DFT results

r²SCAN+U run on Li3CoO4 (Pmn2_1, No. 31) finished: ΔHf = -1.51 eV/atom
r2SCAN meta-GGA run on LuHfNi4 (F-43m, No. 216) finished: volumetric mass density = 11.74 g/cm³, formation energy ΔEcp relative to the most competing phases = 46 meV/atom, atomization energy per atom = 5.32 eV/atom, density of states at the Fermi energy = 0.63 per eV per atom
r²SCAN+rVV10 run on KTl(CO3)2 (R-3, No. 148) finished: shear modulus G = 20 GPa, modulus of elasticity = 53 GPa
PBEsol+DMFT at 600 K, paramagnetic run on Cu2MgO4 (Fd-3m, No. 227), double counting: following, kelvin: 600 finished: computed paramagnetic-phase band gap from dynamical mean-field theory = 2.4 eV, largest dynamically screened local magnetic moment along a single axis in the paramagnetic phase (DMFT) = 1.6 Bohr magnetons, largest equal-time local moment ⟨m_z²⟩^(1/2) from dynamical mean-field theory (DMFT) = 1.70 Bohr magnetons
r²SCAN+rVV10 run on KHSO4 (potassium hydrogen sulfate) (P2_1/c, No. 14) finished: net magnetization = 0.00 μB/atom
r2SCAN meta-GGA run on NaBaCd4 (F-43m, No. 216) finished: average volume per atom = 27.5 A^3/atom
r²SCAN+U run on CsCr2F6 (P212121) finished: average volume per atom = 18.1 A^3/atom
an optimally tuned hybrid (PBE-based) run on YCuOSe (P4/nmm) finished: optimally tuned short-range exact-exchange fraction = 28.4 %, Wannier function spread (tuning orbital) = 2.44 Å²
r2SCAN meta-GGA run on Na2AgPbF8 (P4, No. 75) finished: volumetric mass density = 5.46 g/cm³, formation energy ΔEcp relative to the most competing phases = 77 meV/atom, atomization energy per atom = 3.43 eV/atom
r²SCAN+rVV10 run on FeGaS3 (Cm, No. 8) finished: maximum on-site magnetic moment = 3.35 Bohr magnetons, saturation magnetisation μ_0M_s = 0.00 T, energy gain of the FM state over the most stable alternative spin configuration = -465 meV per magnetic atom
r²SCAN+rVV10 run on CuCrZrSe4 (P4_122, No. 91) finished: average volume per atom = 21.6 A^3/atom
r2SCAN meta-GGA run on CoNi5Rh (Cm) finished: ΔHf = 0.00 eV/atom